DFT results

bixbyite indium sesquioxide, copper at the indium position, 1×10²⁰ uncharged defects per cm³ on S₆ indium positions, spin state with 2S = 2; PBEsol (partly with r2SCAN force constants) + T-matrix and Boltzmann transport (remark: the same calculation in r2SCAN missed its lab check; leaves out scattering by the defect's spin or reorientation); mean phonon-defect scattering rate from the mass change alone (0.5 THz): 0.0034 ns⁻¹; mean phonon-defect scattering rate from the mass change alone (1 THz): 0.052 ns⁻¹; mean phonon-defect scattering rate from the mass change alone (1.5 THz): 0.27 ns⁻¹; mean phonon-defect scattering rate from the mass change alone (2 THz): 0.94 ns⁻¹; mean phonon-defect scattering rate from the mass change alone (3 THz): 9.4 ns⁻¹; mean phonon-defect scattering rate from the mass change alone (4 THz): 20 ns⁻¹
ZnInGaO4 (R3m), Be on Ga's site, ordered model, charge -1, no free-carrier scattering, 1e20 defects/cm³; r2SCAN + T-matrix and Boltzmann transport (remark: this method missed its lab check on dopants that give free carriers; the real, disordered material conducts heat much less well); mean phonon-defect scattering rate from the mass change alone (0.5 THz): 0.0042 ns⁻¹; mean phonon-defect scattering rate from the mass change alone (1 THz): 0.063 ns⁻¹; mean phonon-defect scattering rate from the mass change alone (1.5 THz): 0.31 ns⁻¹; mean phonon-defect scattering rate from the mass change alone (2 THz): 0.85 ns⁻¹; mean phonon-defect scattering rate from the mass change alone (3 THz): 1.5 ns⁻¹; mean phonon-defect scattering rate from the mass change alone (4 THz): 4.1 ns⁻¹
4H-silicon carbide, tellurium at the carbon position, 4H phase, k-type C position, uncharged, defect conc. 1E20/cm3; r2SCAN + T-matrix and Boltzmann transport (remark: this method missed its lab check); mean phonon-defect scattering rate from the mass change alone (2 THz): 1.6 ns⁻¹; mean phonon-defect scattering rate from the mass change alone (3 THz): 14 ns⁻¹; mean phonon-defect scattering rate from the mass change alone (4 THz): 110 ns⁻¹; mean phonon-defect scattering rate from the mass change alone (6 THz): 280 ns⁻¹; mean phonon-defect scattering rate from the mass change alone (8 THz): 76 ns⁻¹; mean phonon-defect scattering rate from the mass change alone (12 THz): 77 ns⁻¹
zincite (zinc(II) oxide), carbon at the oxygen position, neutral defect with 2 unpaired electrons, concentration 1 × 10²⁰ cm⁻³; r2SCAN + T-matrix and Boltzmann transport (remark: this method missed its lab check; leaves out scattering by the defect's spin or reorientation; the change in the bonds probably reaches beyond the atoms calculated; the longest shear waves are probably too slow); mean phonon-defect scattering rate from the mass change alone (0.5 THz): 4.5e-05 ns⁻¹; mean phonon-defect scattering rate from the mass change alone (1 THz): 0.00062 ns⁻¹
wurtzite aluminum nitride, chlorine at the nitrogen position, neutral, Cl relaxed off-center, defect concentration 1 × 10²⁰ cm⁻³; HSE06 (partly with r2SCAN force constants) + T-matrix and Boltzmann transport (remark: the same calculation in r2SCAN missed its lab check; the change in the bonds probably reaches beyond the atoms calculated); mean phonon-defect scattering rate from the mass change alone (2 THz): 0.076 ns⁻¹; mean phonon-defect scattering rate from the mass change alone (3 THz): 0.42 ns⁻¹; mean phonon-defect scattering rate from the mass change alone (4 THz): 1.5 ns⁻¹; mean phonon-defect scattering rate from the mass change alone (6 THz): 13 ns⁻¹; mean phonon-defect scattering rate from the mass change alone (8 THz): 28 ns⁻¹; mean phonon-defect scattering rate from the mass change alone (12 THz): 19 ns⁻¹
zinc blende gallium(III) phosphide (F4̄3m), silicon at the gallium position, [defect] = 1×10²⁰ cm⁻³, q = +1, ignoring scattering from mobile carriers; r2SCAN + T-matrix and Boltzmann transport (remark: this method missed its lab check on dopants that give free carriers); mean phonon-defect scattering rate from the mass change alone (0.5 THz): 0.0032 ns⁻¹; mean phonon-defect scattering rate from the mass change alone (1 THz): 0.054 ns⁻¹; mean phonon-defect scattering rate from the mass change alone (1.5 THz): 0.30 ns⁻¹; mean phonon-defect scattering rate from the mass change alone (2 THz): 1.2 ns⁻¹; mean phonon-defect scattering rate from the mass change alone (3 THz): 11 ns⁻¹
zinc-blende GaAs (F-43m), H on As's site, charge -2, H relaxed off the site, like an interstitial beside a vacancy, no free-carrier scattering, 1e20 defects/cm³; r2SCAN + T-matrix and Boltzmann transport (remark: this method missed its lab check on dopants that give free carriers; rough, as an atom is too loosely held to be harmonic); mean phonon-defect scattering rate from the mass change alone (0.5 THz): 0.012 ns⁻¹; mean phonon-defect scattering rate from the mass change alone (1 THz): 0.19 ns⁻¹; mean phonon-defect scattering rate from the mass change alone (1.5 THz): 1.1 ns⁻¹; mean phonon-defect scattering rate from the mass change alone (2 THz): 5.3 ns⁻¹; mean phonon-defect scattering rate from the mass change alone (3 THz): 28 ns⁻¹; mean phonon-defect scattering rate from the mass change alone (4 THz): 11 ns⁻¹
rock salt magnesia, calcium at the magnesium position, defect conc. 1E20/cm³, charge 0; HSE06 (partly with r2SCAN force constants) + T-matrix and Boltzmann transport (remark: the same calculation in r2SCAN missed its lab check); mean phonon-defect scattering rate from the mass change alone (2 THz): 0.042 ns⁻¹; mean phonon-defect scattering rate from the mass change alone (3 THz): 0.25 ns⁻¹; mean phonon-defect scattering rate from the mass change alone (4 THz): 1.1 ns⁻¹; mean phonon-defect scattering rate from the mass change alone (6 THz): 15 ns⁻¹; mean phonon-defect scattering rate from the mass change alone (8 THz): 48 ns⁻¹; mean phonon-defect scattering rate from the mass change alone (12 THz): 12 ns⁻¹
β-gallia (C2/m), yttrium at the gallium position, octahedral Ga site, neutral charge state, defect concentration 1 × 10²⁰ cm⁻³; r2SCAN + T-matrix and Boltzmann transport (remark: this method missed its lab check); mean phonon-defect scattering rate from the mass change alone (1.5 THz): 0.035 ns⁻¹; mean phonon-defect scattering rate from the mass change alone (2 THz): 0.14 ns⁻¹; mean phonon-defect scattering rate from the mass change alone (3 THz): 0.90 ns⁻¹; mean phonon-defect scattering rate from the mass change alone (4 THz): 5.8 ns⁻¹; mean phonon-defect scattering rate from the mass change alone (6 THz): 4.6 ns⁻¹
rutile SnO2 (P42/mnm), Zr on Sn's site, neutral, 1e20 defects/cm³; r2SCAN + T-matrix and Boltzmann transport (remark: this method missed its lab check); mean phonon-defect scattering rate from the mass change alone (1.5 THz): 0.044 ns⁻¹; mean phonon-defect scattering rate from the mass change alone (2 THz): 0.16 ns⁻¹; mean phonon-defect scattering rate from the mass change alone (3 THz): 1.3 ns⁻¹; mean phonon-defect scattering rate from the mass change alone (4 THz): 7.7 ns⁻¹; mean phonon-defect scattering rate from the mass change alone (6 THz): 11 ns⁻¹; mean phonon-defect scattering rate from the mass change alone (8 THz): 6.8 ns⁻¹
beta-silicon nitride (P6₃/m), carbon at the silicon position, defect charge -2, C in a relaxed off-site position, scattering by free carriers excluded, 1e20 defects per cm³; PBEsol (partly with r2SCAN force constants) + T-matrix and Boltzmann transport (remark: the same calculation in r2SCAN missed its lab check on dopants that give free carriers; this method makes the pure crystal's conductivity far too high); mean phonon-defect scattering rate from the mass change alone (2 THz): 0.049 ns⁻¹; mean phonon-defect scattering rate from the mass change alone (3 THz): 0.29 ns⁻¹; mean phonon-defect scattering rate from the mass change alone (4 THz): 0.67 ns⁻¹; mean phonon-defect scattering rate from the mass change alone (6 THz): 4.1 ns⁻¹; mean phonon-defect scattering rate from the mass change alone (8 THz): 14 ns⁻¹; mean phonon-defect scattering rate from the mass change alone (12 THz): 23 ns⁻¹